According to HSE06-D3(BJ)//r2SCAN+rVV10, the etch step (*Ge)(*Si)(*SiH)SiH + H2O2(g) → (*Ge)(*SiH)SiH(OH) + *Si(OH) (H2O2 breaking the Si-Si back bond; Ge in place of one of the site's Si neighbours) on (2×1)-reconstructed Si(100) carrying one H on every dimer atom (1.18 nm² cell) (remark: not checked against measurements) has a ΔE$_{ads}$ before reaction (negative if bound) of -0.27 eV and a reaction energy from the separated reactants to the product of -4.02 eV. At the r2SCAN+rVV10 level, the reaction O-Hf(NEtMe)3* + tBuOH → O-Hf(NEtMe)2(OtBu)* + HNEtMe (co-reactant's ligand exchange; following O-H* + Hf(NEtMe)4 → O-Hf(NEtMe)3* + HNEtMe; the grafted Hf is bonded to one O and one OH of the surface) on α-cristobalite SiO$_{2}$(101) with 4.9 single Si-OH groups per nm² (1.63 nm² cell) (remark: not checked against measurements) shows an adsorption energy of the reactant before it reacts (negative values mean binding) of -0.93 eV, a reaction energy from separated reactants to separated products of -0.56 eV, a ΔE$_{rxn}$ from the separated reactants to the separated products, at the most favourable site found of -0.82 eV, a reaction energy excluding product desorption (separated reactants to adsorbed products) of -1.39 eV and a desorption energy of the gas-phase product of 0.83 eV.